Simulation summary

Q: What does PBEsol+DMFT give for tetragonal Hf3NbC4 in P4/mmm?
A: The calculated energy gap is 0.00 eV.

Task: estimate the DFT-HSE06 result for BaCaMg2 in C2/m.
Answer: calculated energy gap 0.00 eV

Q: What does HSE06+D3 give for CH4 in I-43m?
A: The calculated energy gap is 9.45 eV.

Experimentally, unstrained ZrGe (Pnma) has a band gap of 0 eV (metallic, no gap).
Task: estimate the DFT-r2SCAN result for orthorhombic ZrGe (zirconium monogermanide) in Cmcm (+3% equibiaxial strain in (001), other strain components zero).
Answer: calculated energy gap 0.00 eV

Q: What does r²SCAN+SOC give for Ta2WSiC4 in P3m1 (+1.6% biaxial strain in the (0001) plane, other dimensions held)?
A: The calculated energy gap is 0.00 eV.

Q: What does evGW@r²SCAN give for trigonal NaLaSe2 in P-3m1?
A: The calculated energy gap is 3.79 eV.

Q: What does DFT-HSE06 give for rhombohedral BaRh2Ga in R-3m?
A: The calculated energy gap is 0.00 eV.

Task: estimate the DFT-HSE06 result for triclinic ordered Mg0.5Zn0.5SiSb1.5P0.5 in P1 (+0.8% axial strain in the [001] direction).
Answer: calculated energy gap 1.28 eV

Task: estimate the HSE06+D3(BJ) result for trigonal ZrSn2Se6 in P-3m1.
Answer: calculated energy gap 0.85 eV

Q: What does HSE06+D3(BJ) give for triclinic Al2Ti4O11 in P-1?
A: The calculated energy gap is 4.27 eV.

Task: estimate the DFT-HSE06 result for orthorhombic YPd in Cmcm (-1.2% axial strain in the [010] direction).
Answer: calculated energy gap 0.00 eV

Q: What does DFT-HSE06 give for monoclinic ordered ZnSe0.6S0.2Te0.2 in Cm?
A: The calculated energy gap is 1.99 eV.